compound & symmetry & functional & highest polar longitudinal optical phonon frequency [1/cm] \\
\hline
C₅H₄O₄ & Cmcm & r2SCAN and r2SCAN+rVV10 & 3243 \\
MnCrF4 & P21/c & r2SCAN+U and HSE06 & 589 \\
Sr₇CaPd₂O₁₂ (strontium calcium palladium oxide) & R32 & r²SCAN & 585 \\
HoVO₃ (holmium vanadium oxide) & Pnma & r2SCAN+U and HSE06 & 740 \\